PBEsol run on Hf₈C₃N₂ (C2/m, #12), sulfur atom occupying a carbon lattice site (site 2 of 2), 1 of 6 replaced finished: density of states within about 0.4 eV of the Fermi level = 0.429 states/eV per atom
LDA run on Sn₂Mn (I4/mcm, #140), ruthenium atom occupying a manganese lattice site, with 12.5% ruthenium finished: density of states within about 0.4 eV of the Fermi level = 0.622 states/eV per atom, spin polarisation near the Fermi level = -22.99 %, net spin moment of the cell = 14.56 μB, largest spin moment on one atom = 2.517 μB
HSE06 run on RhTa (P4/nmm, #129), hafnium atom occupying a tantalum lattice site, 1 of 16 replaced finished: density of states within about 0.4 eV of the Fermi level = 0.652 states/eV per atom
PBEsol run on Cr₄TiHf (F4̄3m, #216), neutral hafnium on the titanium site, 24-atom simulation cell finished: density of states within about 0.4 eV of the Fermi level = 0.694 states/eV per atom
PBEsol run on InPd₃ (P6₃/mmc, #194) finished: density of states within about 0.4 eV of the Fermi level = 0.846 states/eV per atom
r2SCAN+D3(BJ)-ATM run on RhY₂Si₃ (P6₃/mmc, #194), calcium atom occupying an yttrium lattice site (next to 12 Si), 1 of 8 replaced finished: density of states within about 0.4 eV of the Fermi level = 0.303 states/eV per atom
HSE06 run on BaAgAl3 (I4mm), neutral Al vacancy (4-fold site), 25-atom cell finished: density of states within about 0.4 eV of the Fermi level = 0.341 states/eV per atom
TM run on WMo2C3 (P-62m) finished: density of states within about 0.4 eV of the Fermi level = 0.207 states/eV per atom
r2SCAN run on Ti2CoAl2 (I4mm), neutral Al vacancy (4-fold site), 25-atom cell finished: density of states within about 0.4 eV of the Fermi level = 0.797 states/eV per atom
r2SCAN run on Ni₂SrSi₂N (I4/mmm, #139), lanthanum atom occupying a strontium lattice site, 1 of 5 replaced finished: density of states within about 0.4 eV of the Fermi level = 0.355 states/eV per atom
rVV10 run on SnNiMg₁₄ (Amm2, #38), neutral magnesium vacancy defect (site 4 of 7), 32-atom simulation cell finished: density of states within about 0.4 eV of the Fermi level = 0.411 states/eV per atom
GAM run on AgMgBaGe₂ (I4̄m2, #119), zinc atom occupying a germanium lattice site, 1 of 18 replaced finished: density of states within about 0.4 eV of the Fermi level = 0.338 states/eV per atom
r2SCAN run on Sn₃Co₂La₉ (P3̄m1, #164) finished: density of states within about 0.4 eV of the Fermi level = 0.827 states/eV per atom
r2SCAN run on Ga₂PdCa₅ (Fmmm, #69), indium atom occupying a gallium lattice site, 1 of 8 replaced finished: density of states within about 0.4 eV of the Fermi level = 0.708 states/eV per atom
mBEEF run on CuMg₇Si₄ (Pm, #6), far configuration finished: density of states within about 0.4 eV of the Fermi level = 0.249 states/eV per atom
r2SCAN run on Zr₃Se₂Te₄ (P3̄m1, #164), bismuth atom occupying a zirconium lattice site (next to 6 Te), 1 of 12 replaced finished: density of states within about 0.4 eV of the Fermi level = 0.259 states/eV per atom
r2SCAN run on Rh₄YCaGe₄ (Cmmm, #65) finished: density of states within about 0.4 eV of the Fermi level = 0.417 states/eV per atom
r2SCAN run on Zn₅Ag₇Sr (C2, #5), cadmium atom occupying a zinc lattice site (next to 6 Ag and 4 Zn), 1 of 10 replaced finished: density of states within about 0.4 eV of the Fermi level = 0.328 states/eV per atom
HSE06 run on Mg3ScPt12 (P4/mmm), neutral Sc-on-Mg antisite (site 2 of 2), 32-atom cell finished: density of states within about 0.4 eV of the Fermi level = 0.598 states/eV per atom
PBEsol run on Ni₇Cr (P6̄m2, #187), gold atom occupying a nickel lattice site (site 3 of 3), 1 of 21 replaced finished: density of states within about 0.4 eV of the Fermi level = 1.758 states/eV per atom, spin polarisation near the Fermi level = 4.49 %, net spin moment of the cell = 7.35 μB, largest spin moment on one atom = 1.437 μB
LDA run on A15 Nb3Al (Pm-3n), Pt substituting for Al, 25% Pt finished: density of states within about 0.4 eV of the Fermi level = 1.020 states/eV per atom
OFR2 run on Sn₄Ge₅Si₇ (Cm, #8), lead atom occupying a silicon lattice site (site 1 of 7), 1 of 14 replaced finished: density of states within about 0.4 eV of the Fermi level = 0.085 states/eV per atom
r2SCAN run on Ni₂₀Fe₃B₆ (Fm3̄m, #225), neutral nickel vacancy defect (3-fold site), 29-atom simulation cell finished: density of states within about 0.4 eV of the Fermi level = 0.709 states/eV per atom, spin polarisation near the Fermi level = -36.35 %, net spin moment of the cell = 14.27 μB, largest spin moment on one atom = 3.489 μB
r2SCAN run on AlNi₂Ti (P6₃/mmc, #194), neutral nickel on the titanium site, 32-atom simulation cell finished: density of states within about 0.4 eV of the Fermi level = 0.636 states/eV per atom
HLE17 run on Sn₄GeSi₃ (P1, #1), neutral germanium vacancy defect, 32-atom simulation cell finished: density of states within about 0.4 eV of the Fermi level = 0.199 states/eV per atom
r2SCAN+D3(BJ)-ATM run on In₅CuY (P4/mmm, #123), neutral yttrium self-interstitial, 28-atom simulation cell finished: density of states within about 0.4 eV of the Fermi level = 0.357 states/eV per atom
PBEsol run on Bi₅S₈ (F4̄3m, #216), oxygen atom occupying a sulfur lattice site (3-fold site), 1 of 16 replaced finished: density of states within about 0.4 eV of the Fermi level = 0.360 states/eV per atom
PBEsol run on Ca₅Ge₃H (I4/mcm, #140) (remark: doubtful: it relaxed to a cell whose proportions differ from the given one's by over 8%) finished: density of states within about 0.4 eV of the Fermi level = 0.484 states/eV per atom
SG4 run on V₂ZrN (P4/nmm, #129) finished: density of states within about 0.4 eV of the Fermi level = 0.828 states/eV per atom
LDA run on BaSrPt2Al12 (I4/mmm) finished: density of states within about 0.4 eV of the Fermi level = 0.285 states/eV per atom
PBEsol run on Ni₄La₂P₃ (I4̄m2, #119), neutral lanthanum vacancy defect, 36-atom simulation cell finished: density of states within about 0.4 eV of the Fermi level = 0.547 states/eV per atom
HSEsol run on PtLu₂(0 1 0) (Pnma, #62), 9.2 Å thick layer finished: density of states within about 0.4 eV of the Fermi level = 0.689 states/eV per atom